| formula | symmetry | system | method | remark | result |
|---|---|---|---|---|---|
| MgCu3Zn9 | P-1 | - | DFT (r2SCAN) | - | lattice parameter along the a axis 4.986 Å; cell parameter along the b axis 6.476 Å; length of lattice vector c 6.584 Å |
| HfRhSn | No. 190 | neutral O in an interstitial position (O(i)), 36 atoms per supercell | DFT (r2SCAN) | - | greatest distance moved by any host atom 0.644 Å |
| InSb3STe5 | No. 8 | sheet, layer number N = 1 | rVV10 | - | electron effective mass m* 0.14 m_e |
| YbRu2Si2 | I4/mmm | neutral Ru vacancy, 25-atom cell, from the pure elements | MACE-MPA-0 (machine-learned potential) | - | formation enthalpy 2.2 eV |
| WRh3 | P63/mmc | Cd substituting for Rh, 1 in 18 | WC | doubtful: it includes the strain energy of another functional's geometry | substitutional energy 1.6 eV |
| Mg2BeCdS4 | No. 160 | In atom occupying a Cd lattice site (In(Cd)) (site 1 of 2), substituted fraction x = 1/6 | SevenNet-0+D3(BJ) (machine-learned potential) | - | substitutional energy 0.0 eV |
| SnTeS4 | No. 12 | sheet, layer number N = 1 | HSE06+D3 | - | ionisation energy 6.3 eV |
| FeCoNi4 | No. 25 | - | MEAM (force field) | - | cell volume per atom 11 Å^3/atom |
| chalcopyrite zinc germanium phosphide | - | Cd atom occupying a Ge lattice site (Cd(Ge)), substituted fraction x = 1/8 | rev-vdW-DF2 | doubtful: it includes the strain energy of another functional's geometry | substitutional energy 1.4 eV |
| silver gallium telluride | No. 14 | (010) face, 8.2 Å thick layer | SOGGA | - | E_vac − E_CBM 3.9 eV |
| Ru2Al3 | I4/mmm | Bi substituting for Ru, 1 in 10 | DFT (PBEsol) | doubtful: the average over energy may be far from the value at the Fermi level itself, and can even change the other way | density of states within about 0.4 eV of the Fermi energy 0.305 states/eV per atom |
| In4P2AsSb | No. 156 | (11-20) face, 6.4 Å thick layer | hybrid DFT (HSE06) | doubtful: it includes the strain energy of another functional's geometry | surface energy γ 0.5 J/m² |
| LaCrOSe2 | No. 12 | Co atom occupying a Cr lattice site (Co(Cr)) (12-fold site), substituted fraction x = 1/6 | hybrid DFT (HSE06) | - | cell spin magnetic moment 15.5 μ_B; largest atomic spin magnetic moment 3.129 μ_B |
| Pb2SeTe | No. 123 | P atom occupying a Se lattice site (P(Se)) (site 1 of 2), substituted fraction x = 1/6 | hybrid DFT (HSE06) | doubtful | cell spin magnetic moment 0.000 μ_B; largest atomic spin magnetic moment 0.000 μ_B |
| Mg2STe | No. 122 | (110) face, 8.6 Å thick layer | TPSS | - | calculated energy band gap 2.9 eV |
| Hf2TiInN | P4/mmm | neutral Hf-on-Ti antisite, 30-atom cell | hybrid DFT (HSE06) | - | calculated electronic gap between occupied and empty levels 0.000 eV |
| LiZrRhPb | No. 216 | (110) face, 13.7 Å thick layer | DFT (r2SCAN) | - | vacuum work function 3.1 eV |
| YbOs2 | No. 194 | Ta atom occupying an Yb lattice site (Ta(Yb)), substituted fraction x = 1/12 | DFT (r2SCAN) | doubtful | density of states within about 0.4 eV of the Fermi energy 2.797 states/eV per atom |
| La2Ir3NiP4 | No. 115 | neutral Ir vacancy (V(Ir)) (5-fold site), 40-atom cell, μi = μi(pure element) | DFT (PBEsol) | - | formation enthalpy 2.2 eV |
| strontium zinc oxide | No. 62 | (100) face, 5.8 Å thick layer | BEEF-vdW | - | ionisation energy 5.3 eV |
| Pd4AuIn | C2/m | - | DFT (PBEsol) | - | E_form -0.3 eV atom⁻¹ |
| HgZn2Te3 | Imm2 | - | DFT (PBEsol) | - | cell volume per atom 30 Å^3/atom |
| Ni2AuIn2 | No. 156 | Pt atom occupying an Au lattice site (Pt(Au)) (6-fold site), substituted fraction x = 1/6 | r²SCAN+SOC | - | density of states within about 0.4 eV of the Fermi energy 0.553 states/eV per atom |
| Mn5Ge3 | No. 229 | - | DFT (r2SCAN) | doubtful | E_form 0.1 eV atom⁻¹ |